Simulation summary

1. bare W(110), (cyclopentadienyl)tris(dimethylamido)hafnium adsorbed on a full inhibitor layer of benzenethiol (bound by PhSH → C6H5S* + ½ H2; 2.0 per nm²), 1.48 nm² cell: r²SCAN+rVV10 (remark: not checked against measurements) non-dissociative adsorption energy (negative if bound) -0.91 eV
2. (0001)-oriented Ru with a (2×2) superstructure of hcp-bound O (one O per four surface Ru atoms), HfCl4 adsorbed on a full inhibitor layer of butanethiol (bound by BuSH → C4H9S* + ½ H2; 5.7 per nm²), less one molecule per cell,, 1.76 nm² supercell: rev-vdW-DF2//r²SCAN+rVV10 (remark: not checked against measurements; the reference layer relaxed to a lower form) non-dissociative adsorption energy (negative if bound) -0.34 eV
3. bare TiN(100), tris(acetylacetonato)iridium adsorbed, 1.78 nm² cell: rev-vdW-DF2//r²SCAN+rVV10 (remark: not checked against measurements; the adsorbed molecule has a nearly broken bond) non-dissociative adsorption energy (negative if bound) -3.05 eV
4. amorphous HfO2 with no terminating surface groups, methoxo(methyl)bis(methylcyclopentadienyl)hafnium adsorbed, 1.19 nm² supercell: ωB97M-V//r²SCAN+rVV10 (remark: not checked against measurements; crowded by its periodic images; one patch of a glass that a learned potential made; the adsorbed molecule has a nearly broken bond) non-dissociative adsorption energy (negative if bound) -3.09 eV
5. non-crystalline SiO2 with 4.1 surface OH groups per square nanometer, (cyclopentadienyl)tris(dimethylamido)hafnium adsorbed on a full inhibitor layer of (dimethylamino)dimethyl(octyl)silane (bound by SiMe2(nOct)(NMe2) + H* → SiC10H23* + C2H7N; 2.8 per nm²), 1.45 nm² supercell: rev-vdW-DF2//r²SCAN+rVV10 (remark: not checked against measurements; one patch of a glass that a learned potential made; the slab has a lower form) non-dissociative adsorption energy (negative if bound) -0.99 eV
6. clean Cu(111) surface, HfCl4 adsorbed on a full inhibitor layer of 1-hexene (bound by BuCHCH2 → C6H11* + ½ H2; 2.7 per nm²), less one molecule per cell,, 1.48 nm² supercell: optB88-vdW//r²SCAN+rVV10 (remark: not checked against measurements; the inhibitors move aside, over an unknown barrier) non-dissociative adsorption energy (negative if bound) -1.33 eV